DFT results

## reduced-density amorphous InGaZnO$_4$ (ρ = 5.24 g cm⁻³), O atom (bonded to 1 In, 1 Ga and 1 Zn; 2.82 Å from the defect) at an O vacancy holding one H (charge -1; as H on metal; the missing O was bonded to 2 Ga and 1 Zn; nearest metals Ga at 1.8 Å, Ga at 1.9 Å, Zn at 2.4 Å, Zn at 3.1 Å and Zn at 3.3 Å)
HSE06 on r²SCAN geometries results
remark: such values missed their lab check; a learned potential made the glass; metals trap two of the electrons, and in HSE06 such forms are almost never as stable as charge +1; the sign means little, as η is near 1
¹⁷O quadrupole coupling constant (C_Q): 5.49 MHz